Calculated properties

## PtAgCu6 (space group P4/mmm)
BEEF-vdW results
calculated band gap: 0.0 eV